First-principles data

crystal, system, theory, remark, log10 of the uptake rate on TaN(100) over that on Si3N4 at 150 °C, log10 of the uptake rate on TaN(100) over that on Si3N4 at 250 °C, log10 of the uptake rate on TaN(100) over that on Si3N4 at 350 °C
"bare cubic TaN(100), distorted versus amorphous Si3N4 with 4.3 NH2 and 4.3 NH per nm²", "initial uptake of tris(acetylacetonato)ruthenium with no inhibitor, precursor supplied at 10 Pa", transition-state theory on optB88-vdW//r2SCAN+rVV10 (no better than guessing on published processes), "r2SCAN+rVV10 missed its lab check on sticking probabilities; first steps on ideal surfaces, not a film's selectivity; one patch of a glass that a learned potential made; the slab has a lower form; this approach missed its lab check on selectivity; uptake on TaN(100) may be too high", 10.5, 10, 9.6